orthorhombic AlCu14Au [Amm2], neutral Au-on-Cu antisite (site 2 of 7), 48-atom cell by HSE06 hybrid DFT -> density of states N(E) averaged over approximately EF ± 0.4 eV 0.230 states/eV per atom
Ba2Ag2AsSb [P-6m2], Te substituting for As, 1 in 4 by DFT (PBEsol) -> substitution energy E_sub -0.25 eV